DFT results

formula, symmetry, system, theory, remark, result
(11-20) PtSrBaGe surface, No. 160, 6.6 Å thick layer, HSE12s, -, WF 2.81 eV
Li2BF5, "Fddd, #70", "Zn substitutional on B, 1 in 4", r2SCAN, -, computed max. energy gap near EF 6.664 eV; computed energy gap between occupied and unoccupied states 0.000 eV
Al6NbTi, No. 12, -, PBEsol, -, electronic DOS in a window of about ±0.4 eV centered on the Fermi energy 0.330 states/eV per atom
Co3UScGe, No. 186, -, HSE06, -, volume per atom 13.9 Å^3/atom
(100) Ga3MgBa surface, No. 119, 6.8 Å thick layer, r2SCAN, -, surface energy σ 0.89 J/m^2
AuCuRb2Br6, No. 139, -, LDA, -, conduction-band effective mass 0.44 m0
Pt2SnTiSe8, -, "Fe_Pt defect (site 1 of 2) in a sheet, substitution level 1/6", r2SCAN, -, total spin magnetic moment of the cell 2 μ_B; maximum site-projected spin moment 2.172 μ_B
(100) Sn2Ir2Ce surface, No. 129, 6.6 Å thick layer, PBEsol, -, maximum site-projected spin moment 0.746 μ_B
In3GaAlSb5, Imm2, -, vdW-DF3-opt1, doubtful: it includes the strain energy of another functional's geometry, ΔHf -0.09 eV per atom
Pb8Sn2Se6TeS3, Pm, -, r2SCAN, doubtful: it includes the strain energy of another functional's geometry, alloy formation enthalpy from the R3m parent compounds Pb4SnSe3Te2 and Pb4SnSe3S2 8.075 meV per atom
(11-20) Mn2PbO6 surface, No. 162, 9.8 Å thick layer, PBEsol, not the ground state, WF 6.01 eV
Rb3NbS2Te2, Fmm2, -, LDA, -, conduction-band effective mass 0.92 m0
(100) Ga5P2As2Sb surface, No. 5, 17.9 Å thick layer, PBEsol, -, mean NN distance 2.413 Å; height difference between the highest and lowest nuclei in the film 16.67 Å; minimum nearest-neighbour distance 2.326 Å
(10-10) Sn2Al3RhY3 surface, No. 189, 12.4 Å thick layer, HSE06, doubtful: it includes the strain energy of another functional's geometry, surface energy σ 1.09 J/m^2
LaCa4Se5, -, "(001)-oriented slab, ~15 Å thick ({100} of the parent cubic lattice), outermost Ca replaced by Sr", r2SCAN, -, electronic DOS in a window of about ±0.2 eV centered on the Fermi energy 0.152 states/eV per atom
Al5PAs2Sb2, R3m, "neutral Al vacancy (site 4 of 5), 70-atom cell", r2SCAN, -, maximum site-projected spin moment 0.338 μ_B
Cd2Mg2RbKCs2Sb4, No. 42, -, DSH, -, computed energy gap 1.10 eV
Y5ScAs3Te3, Cm, -, MACE-MPA-0 (machine-learned potential), -, volume per atom 26.4 Å^3/atom
Sr3Al3SiGeNbO14, No. 143, -, SevenNet-0 (machine-learned potential), -, Debye temperature from elastic constants 461.8 K
NiPtFe3Mn3, No. 99, "Fe_Ni^{0} defect, periodic cell with 32 atoms", r2SCAN, -, electronic DOS in a window of about ±0.4 eV centered on the Fermi energy 0.659 states/eV per atom; spin polarisation in the vicinity of the Fermi level -54.38 %
GaIn2P3, No. 115, "V_Ga^{0} defect, periodic cell with 24 atoms", r2SCAN, "doubtful: the moment doesn't fit the electron count, so bands are partly filled on this k-mesh", total spin magnetic moment of the cell 0.845 μ_B; maximum site-projected spin moment 0.355 μ_B
ZnCa3Sr, No. 8, "V_Ca^{0} defect (site 3 of 6), periodic cell with 30 atoms", HSE06, -, electronic DOS in a window of about ±0.4 eV centered on the Fermi energy 0.875 states/eV per atom
CdPb2Se3, No. 164, -, r2SCAN+rVV10+SOC, -, conduction-band effective mass 0.15 m0
Cs2GeF2Cl4, No. 139, "Al_Ge defect, substitution level 1/4", LDA, doubtful, total spin magnetic moment of the cell 0.000 μ_B; maximum site-projected spin moment 0.000 μ_B